tetragonal Ta3Tl (P4/mmm, No. 123) was studied in GW (G0W0@PBEsol), where its calculated electronic band gap equals 0.00 eV.

Within PBEsol, CsKAg2Te2 (P-3m1) (on the lattice of CsKNa2Te2) is found to have a mean nearest-neighbor separation of 3.197 Å and a mean Ag-site bond distance (CN = 7) of 3.182 Å.

Within DD-r2SCANH, aluminium nitride is found to have a calculated electronic band gap of 6.67 eV. As measured, it has a band gap of 6.1 eV.

monoclinic strontium metavanadate (C2/m, No. 12) was studied in DSH, where its calculated electronic band gap equals 5.22 eV.

orthorhombic ZrNi5 (Cmmm, No. 65) was studied in PBEsol (remark: without LO-TO splitting), where its maximum zone-center phonon frequency (no LO-TO splitting) equals 266 cm^-1.

Within PBEsol, TaWGe (P4/nmm) is found to have a volume of 16.2 Å^3/atom.

Within PBEsol, monoclinic MgPb2SnTe3S (Pm, No. 6) is found to have a volume of 29.7 Å^3/atom.

Ni2CuIn (Fm-3m) was studied in HSE06, where its calculated electronic band gap equals 0.00 eV.

Within PBEsol, monoclinic Ga4SiO8 (C2/m, No. 12) is found to have a volume of 10.5 Å^3/atom.

Within r2SCAN, orthorhombic lanthanum indium oxide (-2.25% uniaxial deformation along [100], cell otherwise fixed) (remark: without LO-TO splitting) is found to have a maximum zone-center phonon frequency (no LO-TO splitting) of 641 cm^-1.

monoclinic ScCuSTe (C2/m, No. 12) was studied in SevenNet-l3i5+D3(BJ) (machine-learned potential), where its volume equals 20.7 Å^3/atom.

Ti2SiSb3 (P-4m2) was studied in r2SCAN-L, where its heat of formation equals -0.33 eV atom⁻¹.

hexagonal Cd2ZnS3 (P63mc, No. 186) was studied in GW (G0W0@r2SCAN), where its calculated electronic band gap equals 2.49 eV.

Within PBEsol, YZrZn2 (Amm2) (remark: without LO-TO splitting) is found to have a maximum zone-center phonon frequency (no LO-TO splitting) of 216 cm^-1.

Within PBEsol, orthorhombic Sc4PAs3 (Cmmm, No. 65) (uniaxial strain ε = +3% along [010]) (remark: without LO-TO splitting) is found to have a maximum zone-center phonon frequency (no LO-TO splitting) of 302 cm^-1.

Ni2As2O7 (C2/m) (at 15 GPa) was studied in LDA+U, where its largest atomic spin magnetic moment equals 1.765 Bohr magnetons.